First-principles data

A (101̄0)-oriented surface of LiAuF₆ in R3̄, No. 148 (4.3 Å thick film) was studied in DFT-PBE (remark: doubtful: it includes the strain energy of another functional's geometry), where its surface formation energy equals 0.46 J/m^2.
A (0 1 0)-oriented surface of BaCa₂F₆ in Immm, No. 71 (11.7 Å thick film) was studied in DFT-PBE, where its surface formation energy equals 0.79 J/m^2.
Within DFT (LDA), a (112̄0)-oriented surface of CrMo₃C₂N₂ in P6̄m2, No. 187 (5.6 Å thick film) (remark: doubtful: it includes the strain energy of another functional's geometry) is found to have a surface formation energy of 3.29 J/m^2.
The (10-10) surface of In in P63/mmc (5.7 Å film) was studied in optB88-vdW (remark: doubtful: it includes the strain energy of another functional's geometry), where its surface formation energy equals 0.41 J/m^2. As measured, In (phase not stated) has a mean surface energy of 0.674 J/m² (high temperature, printed temperature unit doubtful).
Within PET-MAD-S 1.6 (machine-learned potential), the (11-20) surface of Ba2PtAuAs2 in P-6m2 (6.6 Å film) is found to have a surface formation energy of 0.69 J/m^2.
Within DFT-PBE, the (100) surface of Ti2CoAuGe2 in Pmn21 (7.6 Å film) (remark: doubtful: it includes the strain energy of another functional's geometry) is found to have a surface formation energy of 1.35 J/m^2.
A (112̄0)-oriented surface of InGaMgO₄ in R3m, No. 160 (8.4 Å thick film) was studied in DFT-PBE (remark: doubtful: it includes the strain energy of another functional's geometry), where its surface formation energy equals 1.08 J/m^2.
A (1 0 0)-oriented surface of Ta₂Nb₃WC₆ in C2/m, No. 12 (14.1 Å thick film) was studied in PET-OMAD-S (machine-learned potential), where its surface formation energy equals 3.13 J/m^2.
Within DFT-PBE, the (100) surface of Pb6S5Se in C2/m (12.6 Å film) (remark: doubtful: it includes the strain energy of another functional's geometry) is found to have a surface formation energy of 0.32 J/m^2.
Within DFT-PBE, a (0 1 0)-oriented surface of Ba₂Ge in Pnma, No. 62 (10.9 Å thick film) is found to have a surface formation energy of 0.41 J/m^2.
A (0 1 0)-oriented surface of lautite (CuAsS) (3.8 Å thick film) was studied in SevenNet-0 (machine-learned potential), where its surface formation energy equals 0.26 J/m^2.
A (0 0 1)-oriented surface of SrNiO₂ in Cmcm, No. 63 (5.6 Å thick film) was studied in DFT-PBEsol, where its surface formation energy equals 1.12 J/m^2.
A (1 0 1)-oriented surface of stishovite (SiO₂) (6.8 Å thick film) was studied in PBE+D4 (remark: doubtful: it includes the strain energy of another functional's geometry), where its surface formation energy equals 2.26 J/m^2. In experiments on SiO2 (amorphous), the mean surface energy is 0.27 J/m² (surface enthalpy).
A (112̄0)-oriented surface of ScAgS₂ in R3m, No. 160 (5.5 Å thick film) was studied in PET-OMAD-S (machine-learned potential), where its surface formation energy equals 0.65 J/m^2.
Within SevenNet-l3i5 (machine-learned potential), a (112̄0)-oriented surface of TaSiC₂ in R3m, No. 160 (6.4 Å thick film) is found to have a surface formation energy of 1.82 J/m^2.
Within MACE-MPA-0+D3(BJ) (machine-learned potential), the (100) surface of PbSiO4 in Pmn21 (7.5 Å film) is found to have a surface formation energy of 0.69 J/m^2.